First-principles data

crystal	space group	method	result
Mg4Co2In5	P2/m	r²SCAN	modulus of elasticity in shear 23.8 GPa; Young modulus 62.5 GPa; Poisson's ratio 0.31; ρ 5.88 g/cm3; B 54.9 GPa; universal elastic anisotropy index 0.62
Au2Cu2Hf	R-3m	r²SCAN	σ_abs/V for a small spherical nanoparticle in water at λ = 400–700 nm 17 μm²/μm³; σ_abs/V for a small spherical nanoparticle in water at λ = 700–1350 nm 7.8 μm²/μm³
InCu3Te4	P-4m2	r2SCAN+rVV10	C11 87.0 GPa; C12 36.1 GPa; C13 52.0 GPa; C33 68.8 GPa; C44 19.7 GPa; C66 7.3 GPa
Fe2CoAl	P4mm	r²SCAN	Fe 3d partial density of states at the Fermi level per eV per Fe atom 0.88; Co 3d partial density of states at the Fermi level per eV per Co atom 0.54; Al 3p partial density of states at the Fermi level per eV per Al atom 0.13
HfK6F12	R-3	r²SCAN	total spin moment M_spin with spin–orbit coupling (SOC) 2.00 μB per formula unit
VPb4Sb3O13	Cm	r2SCAN+U	average volume of lead atoms by Bader partitioning 21.1 Å^3; average volume of vanadium atoms by Bader partitioning 8.2 Å^3; average volume of antimony atoms by Bader partitioning 9.0 Å^3; average volume of oxygen atoms by Bader partitioning 13.1 Å^3
CsK2Mo3F12	R-3m	HSE06	max abs(m) in Mo atomic spheres 1.69 Bohr magnetons
AuPt4La2Si3	P-4m2	r²SCAN	La 5d PDOS per atom integrated over occupied states 2.1; normalized first moment of the occupied La 5d projected density of states about EF -3.06 eV; La 4f PDOS per atom integrated over occupied states 0.2; normalized first moment of the occupied La 4f projected density of states about EF -2.35 eV; Pt 5d PDOS per atom integrated over occupied states 9.0; normalized first moment of the occupied Pt 5d projected density of states about EF -3.92 eV
ThGdTe4	Imm2	r2SCAN+rVV10	density of states at the Fermi level with spin-orbit coupling 0.19 per eV per atom
C18H20N6O10	C2	r2SCAN+rVV10 shifted to the HSE06 gap	zero-frequency electronic refractive index 1.88; electronic contribution to the dielectric constant 3.54; index of refraction n for 589 nm light 2.03; Δn (long-wavelength limit) 0.549; birefringence at 589 nm 0.800; threshold energy for direct absorption of 1 per micrometer 3.05 eV
Bi2Sc2Ba2S	I4/mmm	r2SCAN+rVV10	ρλ product along the least favorable axis 49.3 ×10⁻¹⁶ Ω m²; spin polarization P of the electric current 13 %
Mg2Rh5B2P	P4/mbm	r²SCAN	average volume per atom 12.4 Å^3/atom